Computed values

crystal, system, functional, remark, result
a C dangling bond (backed by three Si) near the interface of SiO2 on the polar faces of 4H-SiC, "0.8 Å into the 4H-SiC from interface 2, the C face, (000-1), of 4H-SiC against SiO2, total charge +1, reaction: among the atoms of C-H + H on an anion, a step that breaks O-H and forms C-H", HISS + transition-state theory with a kT/h prefactor, one path at one site in one model; a more direct path may be much lower; the same calculation in HSE06 missed its lab check, decadic logarithm of the ZPVE-corrected rate constant of the reverse reaction in s⁻¹ at 125 °C 7.2; decadic logarithm of the ZPVE-corrected rate constant of the reverse reaction in s⁻¹ at 400 °C 9.8
alpha-cristobalite SiO2 (101) surface carrying 4.9 × 10¹⁴ single silanols/cm², "band of the rock of CH3 bonded to N (mixed with the antisymmetric deformation of CH3 bonded to N; the highest in wavenumber of 3 such; 3 modes per cell) at the reacting site after the step Zn-O-H* + Hf(NMe2)4 → Zn-O-Hf(NMe2)3* + HNMe2 (earlier: ZnMe2 binds at O-H and loses Me as CH4, then H2O replaces the grafted group's Me with OH, releasing CH4), slab model with a cell area of 1.6 nm²", GGA-PBEsol, not checked against measurements; the product may have lower forms, IIR per cell (E ⊥ surface) 24 km/mol
Ga-Zn-O in the amorphous phase (Ga:Zn at. ratio 5:1), "O atom (bonded to 2 Ga and 1 Zn; 3.53 Å from the defect) at an O vacancy (charge 0; the missing O was bonded to 3 Ga; nearest metals Ga at 1.2 Å, Ga at 1.7 Å, Ga at 2.6 Å, Ga at 3.1 Å and Ga at 3.1 Å)", r²SCAN, such values missed their lab check; a learned potential made the glass; includes a lasting rearrangement of the glass, ¹⁷O quadrupolar coupling constant C_Q 5.36 MHz; EFG asymmetry parameter η 0.73
CdF2(111), "reaction Cd(TMEDA)* + 2 F* → Cd vacancy + CdF2(TMEDA)(g) (TMEDA = tetramethylethylenediamine) at a top Cd atom (originally bonded to 7 F), 1.50 nm² cell", RPBE//r²SCAN+rVV10, not checked against measurements, desorption energy (E_des) of the etch product 1.12 eV
quartz-type GeO2, "O vacancy adjacent to Ge-site Al (VO–AlGe), energetically preferred configuration in each charge state", HSE, the pair may not be bound; not checked against measurements, "algebraically smallest eigenvalue of Pij, the elastic dipole tensor, in the -1 charge state with EF at the valence-band edge (positive if the crystal expands) -4.6 eV; elastic dipole tensor, middle principal component, q = -1, EF at VBM, positive if the defect expands the lattice -0.1 eV; largest eigenvalue of the defect force-dipole tensor at charge -1, with the Fermi level at the valence band edge (positive when the defect expands the lattice) 2.5 eV"
amorphous InGaZnO4 with a surface OH density of 6.9 nm⁻², "those unreacted O-H bonds that were held in place (3 per cell) around the step O-H* + O-SiH2(NHtBu)* → (O)2SiH2* + tBuNH2 (earlier: SiH2(NHtBu)2 binds at O-H and loses NHtBu as tBuNH2), slab model with a cell area of 1.2 nm²", finite-field PBEsol, "not checked against measurements; one small patch, and a learned potential made the glass; the product may have lower forms; each bond is taken as a local mode", "integrated molar absorption coefficient summed over their IR stretching bands (after the step, field normal to the surface) 53 km/mol"
(0001) face of bare ruthenium, "ordered monolayer of the carboxylic acid C7HF5O2 (R-COOH → RCOO* + ½ H2, R = pentafluorophenyl), Γ = 3.97 molecules nm⁻², 2/cell", r²SCAN+rVV10 on rev-vdW-DF2 geometries, this kind of calculation missed its lab check; such changes were mostly too negative, work-function modification Δϕ due to the coating -0.06 eV
inward diffusion of P at the Mo/Si-terminated tetragonal MoSi2(110) surface, "1.9 P atoms/nm², from its most stable site on the surface to that 2.15 to 4.3 Å deep", BEEF-vdW + harmonic transition-state theory on rescaled rev-vdW-DF2 geometries and vibrations, not checked against measurements; a lower route may have been missed; the saddle leads to a state with a displaced host atom, common logarithm of the first-order rate constant (s⁻¹) at 200 °C -63.2; common logarithm of the first-order rate constant (s⁻¹) at 300 °C -50.1; common logarithm of the first-order rate constant (s⁻¹) at 400 °C -40.8
"fully CH3-functionalized Si(111), one CH3 per top-layer atom", "N atom (in N2O; bonded to N, and to C of the surface) of reacted N2O (turned into CH3N2O (with CH3 from the slab, on Si)), adsorbate coverage of 0.87 per nm²", HSE06 ΔSCF on r²SCAN+rVV10 geometries, "not checked against measurements; other products may be lower; less sure, as electrons probably drifted into a level that the hole pulls down", N 1s BE shift (reference: N attached to N in N2O vapor) -4.96 eV
Al diffusion along the coincidence interface of Ru(0001) with Ti-terminated TiN(111), "matched at 16:13 surface cells, rotated by 13.9°, TiN strained by 0.3% and 0.3%", RPBE, the same calculation in r2SCAN missed its lab check; an idealized interface, "activation energy Q for diffusion parallel to [2-1-10], incl. any defect formation 3.43 eV; activation energy Q for diffusion parallel to [01-10], incl. any defect formation 3.43 eV; activation energy in the easiest direction minus the bulk value -1.01 eV; difference between grain-boundary and bulk activation energies plus segregation energy (lowest-barrier direction) -1.26 eV"
the reactant complex of the gas-phase protolysis Nb(CH3O)5 + HCOOH → Nb(CH3O)4(HCOO) + CH3OH, singlet, PW6B95-D3(BJ)//ωB97X-D3(BJ), not checked against measurements, "H_rel (298 K, separated reactants as zero) -34.6 kJ mol⁻¹"
gas-phase dissociative ionization e⁻ + YCl3(NMe3) → YCl2(NMe3) + Cl⁺ + 2 e⁻, -, ωB97M-V//ωB97X-D3(BJ), not checked against measurements, "Eth (thermochemical, 0 K) 18.81 eV"